DFT results

| compound | symmetry | case | theory | magnetic moment per atom [μB/atom] |
|---|---|---|---|---|
| Ni8Sn | I4/mmm | +3% biaxial strain in the (001) plane | GGA-PBEsol | 0.27 |
| GdHBr2 | P6_3/mmc, #194 | on the lattice of ErHBr2 | LDA (VWN) | 1.75 |